Calculations on the orthorhombic KNi2CoO4(021) surface (space group #65) with r²SCAN (remark: on (021), next to Ni and O) yield a r²SCAN co-adsorption energy of adjacent H2 fragments of -0.10 eV.

Calculations on the orthorhombic Ta2Au6Al(101) surface (space group #69) with r²SCAN yield a surface formation energy of 1.36 J/m².

Calculations on the tetragonal IrCu2Zn(102) surface (space group #129) with r²SCAN yield a surface formation energy of 1.76 J/m².

With r²SCAN+rVV10, we obtain for monoclinic Ag2CdSnSe4 (space group #6) a formation enthalpy of -0.33 eV per atom. When Ag2CdSnSe4 (orthorhombic, Cmc21) is measured, the formation enthalpy is -300.8 kJ/mol (298 K, EMF).

Calculations on monoclinic NaPt8 (space group #12) with r²SCAN yield a bulk elastic modulus of 229 GPa.

With r²SCAN+rVV10, we obtain for triclinic CsTh2I5 (space group #2) a formation enthalpy of -1.34 eV per atom.

With r²SCAN, we obtain for rhombohedral Be3Al2F12 (space group #167) a formation enthalpy of -3.67 eV per atom.

Calculations on Cr4AlB5 (space group Cmcm) with r²SCAN yield a largest atomic magnetic moment of 1.45 Bohr magnetons, a saturation magnetisation μ_0M_s of 0.00 T, a spin polarization ratio at the Fermi energy (absolute value) of 0.00 % and an energy advantage of parallel spin alignment over the best alternative arrangement of -10 meV per magnetic atom.

With r²SCAN, we obtain for triclinic ordered Hf0.875Ti0.125O2 (space group #2) a V/N of 11.3 Å^3/atom.

With r²SCAN+rVV10, we obtain for the tetragonal KNaNi2Rh2AlSi3(001) surface (space group #99) (spin polarization neglected) a surface formation energy of 0.22 J/m².

Calculations on Cd10Ga3O16 (space group R-3m) with r²SCAN (remark: the magnetic order is undecided) yield a net spin moment of 0.10 μB per atom.

Calculations on cubic MgTaCoOs (space group #216) with r²SCAN yield a V/N of 14.6 Å^3/atom.

Calculations on monoclinic SrCa3CdO5 (space group #8) with r²SCAN yield a net spin moment of 0.00 μB per atom.

Calculations on monoclinic Ag2GeS3 (space group #9) with HSEsol yield a formation enthalpy of -0.31 eV per atom. In the lab, Ag2GeS3 (Cmc21) shows a formation enthalpy of -198 kJ/mol (298 K, EMF).

Calculations on orthorhombic Y4Mg3Si2 (space group #38) with r²SCAN yield a V/N of 25.4 Å^3/atom.

With r²SCAN, we obtain for cubic B8SbAs7 (space group #216) a net spin moment of 0.00 μB per atom.